Computed values

* monoclinic As₂O₃ (arsenic trioxide) in P2₁, No. 4, 2D slab, 1-layer: r²SCAN+D3(BJ) E_form -1.2 eV/atom